| Formula | Case | Functional | Remark | pre-modification mean ICOHP of the back bonds to S that survive, at surface Mo that becomes bonded to 2 added Cl [eV] | Final-state average ICOHP of the unbroken back bonds to S of surface Mo atoms having 2 added Cl neighbors [eV] |
|---|---|---|---|---|---|
| monolayer MoS2 with Cl_S substitutions at a density of 8.6 nm⁻² | cell area 1.40 nm² | r²SCAN+rVV10 | a rebuilt layer, which a real surface needn't reach; from a provisional projection | -3.46 | -3.45 |